Calculated properties

formula  space group  system  theory  result  experiment
W2MoO9  Cmmm  +0.8% biaxial strain in the (100) plane  PBE  cell volume per atom 15.6 A^3/atom  -
YIn$_{4}$N$_{5}$  I4/m  -1.5% biaxial strain in the (001) plane  LDA  hole effective mass (harmonic mean over directions) 0.692 m_0  -
iron monoantimonide  P6$_{3}$/mmc  no spin  PBEsol  cell length a 3.929 Å; crystal density 8.952 g cm⁻³; mean distance to the closest neighbouring atom 2.523 Å  FeSb (NiAs type, P63/mmc): a = 4.068 Å; FeSb (hexagonal, P63/mmc): density = 8.05 g/cm³ (X-ray diffraction)
Tl$_{2}$SnPbI$_{6}$  P4/mmm  -  PBEsol  formation energy from the elements -0.60 eV per atom  -